DFT results

1. BiBa2KO5 in Immm, #71: r2SCAN calculated smallest direct gap 2.029 eV
2. RhRuMnGe in F-43m, #216: PBEsol volume 13.2 Å³ per atom
3. MoTi5Si2 in P-4m2, #115: PET-OMat-S (machine-learned potential) volume 15.3 Å³ per atom
4. NpS2 in P4/nmm, #129: HSE06 density of states within about 0.2 eV of the Fermi level 0.185 states/eV per atom, spin polarisation near the Fermi level 25.30 %, largest spin moment on one atom 3.672 μB
5. KCaNb2O6 in Cmmm: SCAN (remark: doubtful: it includes the strain energy of another functional's geometry) formation energy -2.88 eV per atom
6. ZnMg3O4 in Pmmm, #47, +2% biaxial strain in the (100) plane: rigid-ion Morse (force field) energy relative to the unstrained cell 7.889 meV/atom, mean in-plane stress, positive in tension 6.540 GPa
7. Ga2CuAsSe2 in I-4m2, #119: EV93 median energy of the optical transitions 3.998 eV
8. Cu3FeZr4 in P4/mmm, #123: SevenNet-0 (machine-learned potential) (remark: doubtful: it relaxed to a cell whose proportions differ from the given one's by over 8%) bulk modulus 125 GPa